First-principles data

formula & case & theory & remark & result \\
\hline
monoclinic Ga2O3 & complex of a lithium atom occupying a gallium lattice site and a beryllium atom occupying a gallium lattice site (LiGa–BeGa), lowest-energy configuration for each charge state & HSE & the supercell may bias an open shell's anisotropy; its two charges lie on unlike sites or axes; not checked against measurements & thermodynamic transition level ε(0/-1) relative to the valence band maximum at a hydrostatic volumetric strain of -1.5% 1.294 eV; thermodynamic transition level ε(0/-1) relative to the valence band maximum at a hydrostatic volumetric strain of +1.5% 1.240 eV; defect level E(0/-1) − Ev, (001) biaxial strain of -2% 0.897 eV; defect level E(0/-1) − Ev, (001) biaxial strain of +2% 1.459 eV; Fermi level above EV at which the stable charge state changes between 0 and -1, at -1% strain under uniaxial stress along [100] 1.114 eV; Fermi level above EV at which the stable charge state changes between 0 and -1, at +1% strain under uniaxial stress along [100] 1.414 eV \\
W substituting for Zn, with H added, near the a-HfO2/a-InGaZn4O7 interface & 2.7 Å into the a-InGaZn4O7 from interface 1 & HISS & one site in one model; shallow levels aren't counted; includes a wider rearrangement of the stack; its depth differs with its charge & thermodynamically stable charge state with EF at the valence band maximum of amorphous InGaZn4O7 5 e; thermodynamically stable charge state for EF at the a-InGaZn4O7 CBM 2 e \\